First-principles data

* hydroxylated ZrO2(-111) (monoclinic) bearing 2.3 terminal OH/nm², 2.3 bridging OH/nm² and 2.3 H2O/nm², etch step *Zr + *OH + HF(g) + HF(g) → *Zr-F + HF(g) + H2O(g) (HF turning OH into H2O, with a second HF as the proton's relay), 1.33 nm² surface cell: r²SCAN+rVV10 (remark: the saddle covers only a later part of the step; so low a frequency is only rough) lower bound on the transition state's imaginary frequency 77 cm-1
* HfO2 in the orthorhombic Pbcn structure with 3.12% Y and 3.12% P substitution on the cation sublattice, no applied stress, one SQS realization with cell contents Hf30YPO64: r²SCAN+rVV10 (remark: not checked against measurements) shortest edge of the pseudocubic cell 4.915 Å, middle edge of the pseudocubic cell 5.168 Å, longest edge of the pseudocubic cell 5.710 Å
* SiH3 adsorbed on silicon-terminated Mo3Si(110) after deposition of 17.7 at./nm² of silicon, surface cell area 1.35 nm²: rev-vdW-DF2 (remark: the search may have missed a lower arrangement of the layer) shortest bond from adsorbate Si to surface Si 2.36 Å, longest Si-H bond length within the adsorbate 1.50 Å
* ordered Hf0.5Zr0.5O2 (space group Pc, monoclinic), Ti–Al defect pair (Ti_Hf–Al_Zr), polar orthorhombic phase, Hf and Zr in alternate (001) planes, charge 0, spin 1/2, about C1 symmetry, nucleus: Zr with 7 O at 2.03 to 2.46 Å, 2.46 Å from the atom with the most spin: PBEsol on HSE06 geometries (remark: a lower, rearranged state exists; the isotropic part lacks core polarization) axial ⁹¹Zr hyperfine coupling b (A∥ = a + 2b) -0.27 MHz